orthorhombic LiO$_2$Cl (Cmcm); SevenNet-l3i5 (machine-learned potential); softest optical mode frequency at q = 0 (negative if unstable): 46.10 cm-1
tetragonal SnInAu$_2$Ba (I-4m2); GGA-PBEsol; softest optical mode frequency at q = 0 (negative if unstable): 49.85 cm-1; ab-plane electron-phonon resistivity at room temperature: 17.97 μΩ·cm; ρ$_{ph}$(300 K) along c: 43.70 μΩ·cm; electron-phonon coupling parameter: 0.478; mean free path l$_e$ of conduction electrons at room temperature: 7.154 nm
rhombohedral AlPt$_3$Hf$_2$ (R-3m); GGA-PBEsol; softest optical mode frequency at q = 0 (negative if unstable): -36.31 cm-1
monoclinic Ga$_3$SbS$_3$ (Cm); GGA-PBEsol; softest optical mode frequency at q = 0 (negative if unstable): 36.63 cm-1
tetragonal AlInLa$_2$ (P4/mmm); HSE; softest optical mode frequency at q = 0 (negative if unstable): 79.65 cm-1
tetragonal Al$_2$CO (I-42d); PET-OMat-S (machine-learned potential); softest optical mode frequency at q = 0 (negative if unstable): 260.7 cm-1; average κ$_L$ at room temperature: 30.45 W/m-K; lattice contribution to the thermal conductivity normal to the c axis at room temperature: 28.80 W/m-K; lattice thermal conductivity in the c direction at room temperature: 33.75 W/m-K; direction-averaged lattice contribution to the thermal conductivity at room temperature with every element isotopically pure: 30.50 W/m-K
trigonal Lu$_2$O$_3$ (P-3m1), pressurized to 8 GPa; r²SCAN; softest optical mode frequency at q = 0 (negative if unstable): 109.8 cm-1; average ε$_∞$: 4.276; zero-frequency electronic refractive index (directional average): 2.068; birefringence Δn (n$_e$ − n$_o$): -0.040 [expt.: Lu2O3 (Ia-3) at ambient pressure: electronic permittivity 4, refractive index 1.93 (ceramic, at 532 nm)]
SiP (C2/m), -1.5% uniaxial strain along [010]; r2SCAN+D3(BJ); softest optical mode frequency at q = 0 (negative if unstable): 98.80 cm-1
cubic IrRuMoMg (F-43m), at the lattice parameters of MgTaRuIr; GGA-PBEsol; softest optical mode frequency at q = 0 (negative if unstable): 121.5 cm-1
orthorhombic SiSSe (Ima2), pressurized to 4 GPa; HSE06+D3; softest optical mode frequency at q = 0 (negative if unstable): 96.03 cm-1
orthorhombic AgMgCsS$_2$ (Cmme), +1.5% equibiaxial strain in (010); r²SCAN; softest optical mode frequency at q = 0 (negative if unstable): 30.90 cm-1
tetragonal In$_5$AlNi$_2$Co$_4$ (I4/mmm); GGA-PBEsol; softest optical mode frequency at q = 0 (negative if unstable): 89.88 cm-1